Computed values

Task: estimate the PBE result for Hg1 S2 Zn1(11-20) (No. 160) (6.0 Å thick film).
Answer: average nearest-neighbor distance 2.353 Å, film thickness measured between the outermost atomic centers 4.534 Å and minimum interatomic distance 2.284 Å

Task: estimate the PBE result for cubic palladium diselenide(111) (3.7 Å thick film).
Answer: average nearest-neighbor distance 2.430 Å, film thickness measured between the outermost atomic centers 2.190 Å and minimum interatomic distance 2.378 Å

Task: estimate the PBEsol result for a (110) film of Cs (about 8 Å thick, with Rb for the outermost Cs).
Answer: average nearest-neighbor distance 4.905 Å, thickness t measured between outermost atomic centres 4.747 Å and nearest-neighbor distance between a substituted site and the rest of the film 5.222 Å

Task: estimate the PBE result for the (001) surface of Ni (Fm-3m) (8.8 Å film).
Answer: average nearest-neighbor distance 2.451 Å, film thickness measured between the outermost atomic centers 6.935 Å and minimum interatomic distance 2.441 Å

Task: estimate the PBEsol result for the (010) surface of SrGa2Al2 (Imm2) (6.7 Å film).
Answer: average nearest-neighbor distance 2.762 Å, film thickness measured between the outermost atomic centers 4.748 Å and minimum interatomic distance 2.600 Å

Q: What does PBEsol give for Ru1 Y3(100) (No. 62) (3.6 Å thick film)?
A: The average nearest-neighbor distance is 2.799 Å, the film thickness measured between the outermost atomic centers is 3.140 Å and the minimum interatomic distance is 2.751 Å.

Task: estimate the PBEsol result for a slab model of the (100) surface of Ag1 Cd1 Li2 (t_film ≈ 11 Å, surface ∥ parent {110}_cubic, outermost Ag → Mg).
Answer: average nearest-neighbor distance 2.723 Å, thickness t measured between outermost atomic centres 9.783 Å and nearest-neighbor distance between a substituted site and the rest of the film 2.790 Å

Q: What does PBE give for Bi4 Cl1 O4 P1(010) (No. 12) (5.8 Å thick film)?
A: The average nearest-neighbor distance is 2.320 Å, the film thickness measured between the outermost atomic centers is 4.117 Å and the minimum interatomic distance is 2.132 Å.

Task: estimate the PBEsol result for the (010) surface of HfZrTiN3 (Imm2) (6.7 Å film).
Answer: average nearest-neighbor distance 2.141 Å, film thickness measured between the outermost atomic centers 4.603 Å and minimum interatomic distance 2.021 Å

Q: What does PBEsol give for Al1 In1 O3(100) (No. 12) (12.6 Å thick film)?
A: The average nearest-neighbor distance is 1.854 Å, the film thickness measured between the outermost atomic centers is 10.47 Å and the minimum interatomic distance is 1.759 Å.

Task: estimate the rVV10 result for an isolated sheet of Ag1 B1 P2 S6 (No. 5) (2 ML).
Answer: average nearest-neighbor distance 2.058 Å, thickness t measured between outermost atomic centres 10.04 Å and average spacing between adjacent layers 6.395 Å

Q: What does PBEsol give for tungsten phosphide(11-20) (No. 187) (4.8 Å thick film)?
A: The average nearest-neighbor distance is 2.416 Å, the film thickness measured between the outermost atomic centers is 3.716 Å and the minimum interatomic distance is 2.354 Å.